First-principles data

Crystal  Space group  System  Functional  Remark  Hf-177 isotropic HFCC [MHz]  Axial hyperfine constant b of hafnium-177 with A∥ = a + 2b [MHz]
monoclinic hafnia  -  vacancy–Ti defect pair (VO–TiHf), charge 0, spin 1, on the O site with 3 Hf at a mean 2.08 Å, about C1 symmetry, nucleus: Hf with 7 O at 2.06 to 2.26 Å, 3.33 Å from the atom with the most spin  r2SCAN on HSE06 geometries  hardly checked against measurements for such a metal; the isotropic part lacks core polarization  6.57  -0.22
HfZrO4  Pc  interstitial N, polar orthorhombic phase, Hf and Zr in alternate (001) planes, charge -2, spin 1/2, about C1 symmetry, nucleus: Hf with 7 O at 2.06 to 2.35 Å and 1 N at 2.46 Å, 2.46 Å from the atom with the most spin  PBEsol on HSE06 geometries  this charge is never the stable one; the isotropic part lacks core polarization  30.2  4.64
HfSiO4  I41/amd  vacancy of O next to a vacancy of Si, charge -1, spin 1/2, about C1 symmetry, nucleus: Hf with 8 O at 1.92 to 2.37 Å, 4.48 Å from the atom with the most spin  DD-PBE0 on HSE06 geometries  this charge is never the stable one; the isotropic part lacks core polarization  5.31  0.61